First-principles data

anatase TiO2 with 1 Sr for Ti and 2 F for O in 16 formula units (lowest arrangement found, stress-free, space group P-4m2) was studied in r2SCAN+rVV10 (remark: not checked against measurements), where its O contribution to the valence band maximum equals 0.93 and its proportion of the conduction band edge derived from titanium states equals 0.98.
Within PBEsol on r2SCAN+rVV10 geometries, anatase TiO2 with 4 interstitial H and 1 Ti vacancy in 16 formula units (stress-free P-4 cell, most stable atomic arrangement found, axes from the ideal anatase unit cell (a ≤ b)) (remark: this method missed its lab check) is found to have an optical dielectric constant along the a axis of 6.59, a high-frequency dielectric constant along b of 6.59 and an ε_∞ along c of 5.77.
A defect pair of Li incorporated on the Al sublattice and C incorporated on the N sublattice in AlN (most favourable atomic arrangement for each defect charge) was studied in DD-r2SCAN (remark: not checked against measurements), where its lowest of the three principal elastic dipole components, charge -1, Fermi level pinned to the VBM (positive = lattice dilation) equals -3.1 eV, its intermediate principal value of the force dipole tensor (elastic dipole, positive for dilation of the crystal) in the -1 charge state, E_F at the valence band top equals 16.3 eV and its P_max(q = -1, E_F = E_VBM), largest eigenvalue of the elastic dipole tensor (positive = expansion) equals 16.3 eV.
Within rev-vdW-DF2, C in place of one Al atom in the top plane of the Al-terminated Al3Ti(110) surface (C relaxes off the site) is found to have a vertical position of C above the clean surface's outermost atoms of -0.87 Å, an off-site displacement of C of 1.34 Å, a r(C–nearest Al) of 2.00 Å, a r(C–nearest Ti) of 2.04 Å, an atoms-in-molecules (AIM) charge of carbon of -2.52 e and a largest atomic displacement in the host lattice of 0.18 Å.
Within r2SCAN+rVV10 with PBEsol's Born charges and ε∞, anatase-type TiO2 with 1 Mg on the Ti sublattice and 1 Mg in interstitial positions per 8 formula units (most stable configuration found, cell and ions fully relaxed, P1 symmetry, ideal anatase axes (a ≤ b), single-domain response at fixed strain, T = 0 K) (remark: this method missed its lab check; the cell is polar, so this may be a frozen ferroelectric's response) is found to have a ⟨ε_s⟩ of 39.5, an ε_a(0) of 44.5, a static permittivity in the b direction of 44.6 and an ε_c(0) of 29.5.
Ca-doped monoclinic HfO2 (P21/c) with Ca on 3.12% of cation sites and charge-compensating vacancies on 1.56% of O sites (in-plane lattice fixed to the polar phase's (001) plane at +3% biaxial strain, most stable orientation of this phase, one Hf31CaO63 special quasirandom structure) was studied in PBEsol (remark: not checked against measurements), where its average low-frequency dielectric constant at constant strain equals 18.5, its out-of-plane static dielectric constant at constant strain, long and twofold axes lying in the film plane equals 20.2, its one third of the trace of the optical dielectric tensor equals 4.87, its lowest principal static dielectric constant at constant strain equals 15.9, its second-largest principal static permittivity at constant strain equals 19.3 and its highest principal static k value at fixed strain equals 20.3.
Within harmonic transition-state theory on rev-vdW-DF2, the decomposition of adsorbed TiBr4 to adsorbed TiBr3 and adsorbed Br on silicon-terminated C54 TiSi2(111) with 17.6 preadsorbed titanium atoms per square nanometer (surface cell area 1.36 nm²) (remark: this method missed its lab check on clean surfaces' barriers; may be too fast, as any rise to the separated fragments isn't counted) is found to have a log10 of the reactive sticking probability at 300 °C of 0.0.
Within B2GP-PLYP-D3(BJ)//ωB97X-D3(BJ), the polar dissociation MoCl5(SH) + e⁻ → Cl⁻ + MoCl4(SH)⁺ (weakly associated fragments) + e⁻ in the gas phase (remark: not checked against measurements) is found to have a thermodynamic threshold (T = 0 K) of 5.64 eV.
Within ωB97M-V//ωB97X-D3(BJ), the electron-induced dipolar dissociation of gaseous HfH2Cl into H⁻ and HfHCl⁺ (remark: not checked against measurements) is found to have a thermodynamic threshold (T = 0 K) of 9.60 eV.
Within ωB97M-V/SMD//B3LYP-D4 with 12 explicit outer waters and a learned potential's vibrations, the aqueous conversion of [ZrF2(OH)2(H2O)2] (octahedral, singlet) to [ZrF2(OH)2(H2O)3] (capped trigonal prismatic, singlet) (water in the balanced reaction taken as liquid) (remark: not checked against measurements; unsure by about 10 kJ/mol) is found to have a standard Gibbs energy difference (products − reactants) at 25 °C of 1.0 kJ/mol.
Within r2SCAN+rVV10//rev-vdW-DF2, the reaction cyclo[CH(SiH2)CHCHCHCH]* → cyclo[CH(SiH)CHCHCHCH]* + H* on Si-terminated ZrSi2(021) (axes c < a < b) (remark: not checked against measurements) is found to have a reaction energy relative to isolated adsorbed species, without coadsorbate interactions of -0.35 eV.
Within r2SCAN, Be incorporated on the C sublattice in 4H-SiC in #186 (at a cubic (k) C lattice site, total spin moment 1 μB in the -1 charge state and 0 μB in the -2 charge state) (remark: the same atoms are lower as another defect; such energies were too low in their lab check) is found to have a vertical photoluminescence energy for electron capture at charge -1 of 0.32 eV, a vertical photoionization energy for electron emission from charge state -2 of 1.10 eV, a vertical optical emission energy, defect to valence band, charge -2 before capture of 1.51 eV and a vertical optical ionization energy, hole to the valence band, initial charge state -1 of 2.29 eV.
the reaction IrCp(CO)2(g) + 5 O2(g) → Ir(s) + 5 CO2(g) + 2 CO(g) + 5/2 H2(g) was studied in optB88-vdW//rev-vdW-DF2 (remark: this method missed its lab check, putting depositions too far uphill), where its reaction energy (electronic) equals -19.35 eV, its Gibbs reaction energy at 200 °C, all gases at 1 bar each equals -21.70 eV, its Gibbs reaction energy at 300 °C, all gases at 1 bar each equals -22.11 eV and its Gibbs reaction energy at 400 °C, all gases at 1 bar each equals -22.53 eV.
Within transition-state theory on r2SCAN+rVV10, H2O adsorbed on a full inhibitor layer of pivalic acid (bound by tBuCOOH + OH* → C5H9O2* + H2O; 2.8 per nm²) on amorphous SiO2 film surface with an areal OH density of 4.1/nm² (1.45 nm² supercell, gas pressure 10 Pa) (remark: this method missed its lab check on layers' densities and losses; one patch of a glass that a learned potential made; the slab has a lower form) is found to have a log₁₀ of the equilibrium fractional surface coverage of the undissociated molecule at 250 °C, reactions excluded of -6.0.
Within transition-state theory on optB88-vdW//r2SCAN+rVV10, the reaction Ru(tmm)(CO)3 → Ru(tmm)(CO)2* + CO* (Ru(tmm)(CO)3 = tricarbonyl(trimethylenemethane)ruthenium) at a full inhibitor layer of ethanol (bound by EtOH → C2H5O* + ½ H2; 4.7 per nm²) on clean Cu(111) (1.48 nm² supercell, gas pressure 10 Pa) (remark: not checked against measurements; the inhibitors move aside, over an unknown barrier; the product can fall back, so it assumes a further step that takes 1 s; the top may be a constrained point on the way into the layer; with estimated vibrations) is found to have a log10 of the site-normalized net reaction rate in s⁻¹ at 150 °C, with competing channels neglected of -19.9, a log10 of the site-normalized net reaction rate in s⁻¹ at 250 °C, with competing channels neglected of -18.6 and a log10 of the site-normalized net reaction rate in s⁻¹ at 350 °C, with competing channels neglected of -17.7.
Within r2SCAN, a vacant Ti site in amorphous TiB2 (site-averaged) (remark: not checked against measurements; a learned potential made the glass; sites were chosen for an easy hop of the host's atom) is found to have a jump barrier of a neighbouring Ti atom into the vacant site of 1.72 eV.
The reaction Zr* + 4 F* + 2 PMe3(g) → ZrF4(PMe3)2(g) at the added Zr atom (originally bonded to 6 F) on β-ZrF4(100) + 1 ZrF4 unit (1.54 nm² surface cell) was studied in rev-vdW-DF2//r2SCAN+rVV10 (remark: not checked against measurements), where its overall reaction energy, normalized per atom removed equals -0.07 eV.
Within rev-vdW-DF2, a substitutional O impurity at a lattice site 4.6 Å beneath the (10-10) surface of Ru (O moves off-site on relaxation) is found to have a vertical position of O above the clean surface's outermost atoms of -4.58 Å, an off-site displacement of O of 0.98 Å, a r(O–nearest Ru) of 1.98 Å, an atoms-in-molecules (AIM) charge of oxygen of -0.83 e and a largest atomic displacement in the host lattice of 0.05 Å.
Within HSE06, Li incorporated on the Hf sublattice in ferroelectric orthorhombic HfO2 is found to have a nearest-neighbour Li–O distance, charge state +1 of 1.92 Å, a Li off-site displacement, q = +1 of 0.53 Å, a nearest-neighbour Li–O distance, charge state 0 of 1.84 Å, a Li off-site displacement, q = 0 of 0.54 Å, a nearest-neighbour Li–O distance, charge state -1 of 1.92 Å and a Li off-site displacement, q = -1 of 0.34 Å.
The band of the rock of NH2 bonded to Ga (mixed with the wag of NH2 bonded to Ga; the 3rd highest in wavenumber of 3 such; 2 modes per cell) on GaN(0001) surface with 75% of the surface Ga sites terminated by NH2 and 25% by NH3 (cell area 1.0 nm²) was studied in PBEsol (remark: not checked against measurements; the slab has an unscreened polarization field; rough, from few k-points), where its absolute IR intensity A per cell (E ∥ surface, both directions summed) equals 320 km/mol.
Within HSE06 on r2SCAN geometries, an O atom (bonded to 1 In and 2 Ga at 1.81 to 2.19 Å) in amorphous phase of In-Ga-Zn-O with 1:2:1 cation stoichiometry (non-defective cell, melt-quench realization 3) (remark: such values missed their lab check; a learned potential made the glass) is found to have a ¹⁷O QCC (C_Q) of 5.82 MHz.
an orthorhombic (Pca2_1) Hf0.5Zr0.5O2(111) ferroelectric capacitor with W-terminated WN(0001) electrodes at zero bias (film thickness 6 cation planes, chemically ordered alloy, NiAs-structured WN strained in-plane to match the film, atomically sharp interfaces, single-domain state, P measured from cubic fluorite) was studied in LDA on r2SCAN+rVV10 geometries (remark: the same calculation in r2SCAN+rVV10 missed its lab check; includes any change in the interface's bonding), where its change in electron barrier height on polarisation reversal (pointing away from the electrode minus towards it) equals -0.57 eV.
Within rev-vdW-DF2//r2SCAN+rVV10, the reaction 1/2 Cl2(g) → Cl(surface) on clean (100) surface of cubic TaN after uptake of 20.8 Cl atoms/nm² (0.77 nm² surface cell) (remark: not checked against measurements; a rebuilt layer, which a real surface needn't reach; r2SCAN+rVV10's magnetism here may be an artefact; the slab may be too thin; the starting surface has a lower form) is found to have a coverage-averaged reaction energy, 0 → this coverage of -2.10 eV and an average reaction energy from 15.6 per nm² to this coverage of -1.94 eV.
Within RPBE, Cl substituting for Si at the coincidence interface of B20 CoSi(001) with Ti(0001) (solute coverage 1 atom per 1.15 nm², 6:15 coincidence cell, 0° rotation, Ti strained 3.4% and -0.5%) (remark: the same calculation in r2SCAN missed its lab check; an idealized interface, with no sites tried inside the Ti; the partner has distorted; a lower structure may exist; a lower, rearranged form isn't counted; the interface was relaxed in a higher electronic state; the conductor would break within itself first) is found to have a ΔW_sep per solute atom (Rice-Wang), solute on the Ti fracture surface, negative for embrittlement of -2.54 eV.